{"formula": "tetragonal Ca5Ag4Zn", "sg": "P4/mmm, no. 123", "xc": "HSEsol", "average DOS within approximately ±0.2 eV of the Fermi level [states/eV per atom]": 0.626}
{"formula": "Mg2Cd3Te5", "sg": "R3m", "case": "(11-20) surface, 4.6 Å film", "xc": "r²SCAN", "VBM depth below vacuum [eV]": 5.86}